Simulation summary

Calculations on the 180-degree domain wall lying in the (100) plane of tetragonal KNbO3 (in-plane strain η_1 = η_2 = -3% (Voigt), polar axis along 3) with LDA on r2SCAN+rVV10 geometries (remark: not checked against measurements; the path didn't fully converge; may not be converged with the cell's length) yield a barrier for the whole wall to move one step of 318.0 mJ/m².